DFT results

## Cr2AlC MAX phase (P63/mmc), dilute Mo solute
DFT (r2SCAN) results
remark: it replaces Cr; with a chemical potential of -0.06 eV for the replaced atom
solution energy relative to the elemental solute: -0.03 eV

## LiBa2Cu3O6 (111) surface (Fmmm), half a layer of Cu termination above O
DFT (r2SCAN) results
occupied surface-state energy relative to the VBM: 0.35 eV
mean in-plane tensile surface stress: -0.2 N/m

## IGZO (R3m), Bi atom occupying a Ga lattice site
r2SCAN with HSE06 band edges results
remark: further charges may be stable
(+1/0) level relative to the valence band maximum: 1.52 eV
(+1/0) level's depth below the conduction band minimum: 1.49 eV

## BaxPb1−xTiO3 (x = 0.381) (P4mm), random alloy
DFT (r2SCAN) results
formation energy from the elements: -2.87 eV per atom

## wurtz-stannite Ag2ZnSiS4, N atom occupying a S lattice site, Wyckoff 2a (0, 0.65, 0.32), at the chemical potential limit that most favors the defect
r2SCAN with HSE06 band edges results
charge-state +1 formation energy (EF at the VB maximum): 3.63 eV
charge-state 0 formation energy (EF at the VB maximum): 2.71 eV
charge-state -1 formation energy (EF at the VB maximum): 3.50 eV

## La2Zn6Ge3 (11-21) surface (P-62m), 4 Zn termination above Zn
DFT (r2SCAN) results
vacuum work function: 3.71 eV

## wurtzite aluminium nitride, N–S complex (N_i–S_N)
PBE0 results
remark: the host may rearrange around S_N–N_i(+2)
binding energy ((S_N–N_i)^{+2} from S_N^{+1} + N_i^{+1}, > 0 is attractive): -1.31 eV

## CaCeGeO5 (C2/c)
DFT (r2SCAN) results
energy above the ground-state hull: 103 meV per atom
cohesive energy Ec: 5.89 eV per atom
volumetric mass density: 4.70 g/cc

## Ca5As3 (0001) surface (P6_3/mcm), half a layer of Ca termination above Ca3As3
r2SCAN+rVV10 results
mean in-plane tensile surface stress: -0.1 N/m

## antiperovskite Ca3BiN, Bi-on-N antisite
r2SCAN with HSE06 band edges results
(+1/0) level relative to the valence band maximum: 0.04 eV
(+1/0) level's depth below the conduction band minimum: 1.01 eV

## AgIn2SbTe2 (Cmc2_1), F atom occupying a Te lattice site, defect formation energy minimized over growth conditions
r2SCAN+rVV10 with HSE06 band edges results
formation energy for EF in the middle of the band gap: 1.11 eV

## Ba2V0.5As1.5O7 (P-1), random alloy
DFT (r2SCAN) results
E_mix: -1.2 meV per atom
regular solution parameter Ω: -0.035 eV per shared site
volumetric mass density: 4.77 g/cc
(V − V_Vegard)/V_Vegard: 0.1 %

## HgCd3Se4 (Pmn2_1), F atom occupying a Se lattice site, 4b position, fractional coordinates 0.25, 0.67, 0.63, optimal growth conditions for forming the defect
r2SCAN+rVV10 with HSE06 band edges results
charge-state +1 formation energy (EF at the VB maximum): 0.17 eV
charge-state 0 formation energy (EF at the VB maximum): 1.30 eV
charge-state -1 formation energy (EF at the VB maximum): 2.44 eV

## Ca3AlN3 (P2_1/c), Si atom occupying an Al lattice site, defect formation energy minimized over growth conditions
r2SCAN with HSE06 band edges results
remark: further charges may be stable
charge-state +1 formation energy (EF at the VB maximum): -1.51 eV
charge-state -1 formation energy (EF at the VB maximum): 5.68 eV

## Zr4Ta2C5 (C2/m), neutral Zr vacancy, Zr-rich limit
DFT (r2SCAN) results
formation energy: 5.81 eV

## beta-Ga2O3 (C2/m), Ca on Ga's site next to Fe on Ga's site
DFT (r2SCAN) results
binding energy ((Ca_Ga–Fe_Ga)^{+1} from Ca_Ga^{0} + Fe_Ga^{+1}, > 0 is attractive): 0.96 eV
binding energy ((Ca_Ga–Fe_Ga)^{0} from Ca_Ga^{0} + Fe_Ga^{0}, > 0 is attractive): 1.01 eV
binding energy ((Ca_Ga–Fe_Ga)^{-1} from Ca_Ga^{-1} + Fe_Ga^{0}, > 0 is attractive): 0.09 eV

## CaSb2O4 (C2/m), (60-1) surface, ending in half a plane of Sb over O, O, O, half a plane of Sb, Ca, half a plane of Sb, O, O, O, O, O, half a plane of Sb and Ca, from the bulk band edges
r2SCAN+rVV10 results
ionization potential: 5.39 eV

## xenotime YPO4 (I41/amd), (101) surface, ending in Y over 2 O
DFT (r2SCAN) results
specific surface energy: 1.30 J m⁻²

## layered perovskite calcium pyroniobate (100) surface (P2_1), half a layer of O termination above Nb
DFT (r2SCAN) results
surface relaxation Δz of the outer O atoms (relative to the slab center, outward positive): 0.20 Å

## magnesium telluride (F-43m), Al atom occupying a Mg lattice site, defect formation energy minimized over growth conditions
r2SCAN+rVV10 with HSE06 band edges results
charge-state +1 formation energy (EF at the VB maximum): -1.42 eV
charge-state -1 formation energy (EF at the VB maximum): 4.03 eV

## Ti6O (P-31c), dilute Sn solute
DFT (r2SCAN) results
remark: it replaces Ti
ΔH_soln (at solute saturation): 1.45 eV
solute relaxation volume: 4.8 Å³ per solute atom

## YFeSi2 (10-1) surface (P2_1/m), Y termination above Fe
DFT (r2SCAN) results
Fe magnetic moment (topmost sites, within atomic spheres): 2.31 μ_B

## sodium lutetium sulfide (R-3m), F atom occupying a S lattice site, defect formation energy minimized over growth conditions
r2SCAN with HSE06 band edges results
remark: further charges may be stable
formation energy for EF in the middle of the band gap: -0.51 eV

## LiLa4CuO8 (110) surface (Cmmm), half a layer of Li termination above La, from the bulk band edges
hybrid DFT (HSE06) results
electron affinity: 1.70 eV